Computed values

KLi2PTe4 (space group I-42m) | r2SCAN meta-GGA | r2SCAN high-frequency relative permittivity 6.17
tetradymite Bi2Te2S(0001) surface (space group R-3m), against: InP | HSE06, as a correction to r2SCAN | ionization energy I from DFT-HSE06 5.60 eV | electron affinity (EA) from the HSE06 hybrid functional 4.59 eV
BeCdSi2P4 (space group I-4) | HSE06 hybrid DFT | computed Eg^dir 2.07 eV | computed Eg^SOC 2.03 eV
Y3MgO (space group Pm-3m) | r2SCAN meta-GGA | atomic volume 22.6 A^3/atom
TaNb2W2 (space group I4/mmm) | r2SCAN meta-GGA | shear modulus 56 GPa | Young's modulus (Y) 154 GPa
K2NaAu4 (space group R-3m) | r2SCAN+rVV10 | atomic volume 31.2 A^3/atom
PbBi2Po2S2 (space group R-3m) | HSE06 hybrid DFT | computed Eg^dir 0.52 eV
Sc5S7 (space group P-1) | r2SCAN meta-GGA | mean specific surface energy of the Wulff polyhedron 0.60 J m⁻² | percentage of total facet area from the dominant form in the equilibrium morphology 29 % | flatness of the Wulff construction 1.079 | elongation of the Wulff polyhedron 1.08 | sphericity (Wulff construction) 0.85 | ΔEf (5 nm particle) -2.091 eV per atom
SnGeO4 (space group Cmmm) | the study of doping limits (r2SCAN, against HSE06's band edges) | p-type doping limit relative to the valence band maximum 0.89 eV | n-type doping limit (E_CBM − EF) -1.83 eV
MgZr4N5 (space group C2/m), (201) surface | r2SCAN meta-GGA | surface energy σ 1.63 J m⁻²
orthorhombic calcium titanate (space group Pnma) | an optimally tuned hybrid (PBE-based) | computed smallest vertical gap minus fundamental gap at the optimally tuned hybrid level 0.00 eV | tuned SR EXX fraction 23.4 % | WF spread Ω for the orbital used to tune the hybrid 1.14 Å²
Cu2GaAlS4 (space group I-4) | HSE06+D3 | total magnetic moment per atom 0.00 μB per atom
MoPdSi (space group Pnma) | r2SCAN meta-GGA | atomic volume 14.2 A^3/atom
Ca2VN3 (space group C2/c) | r2SCAN meta-GGA | bulk modulus 103 GPa
Bi4SiSe7 (space group P-3m1), start: r²SCAN | GW (G0W0 from r2SCAN) | computed band gap 0.84 eV
Sc7Hf16VN16 (space group Fmmm) | r2SCAN meta-GGA | shear modulus 111 GPa | Young's modulus (Y) 275 GPa